First-principles data

When GaIn2NAs2 [Imm2] is calculated with r2SCAN, the formation enthalpy is -0.2 eV/atom.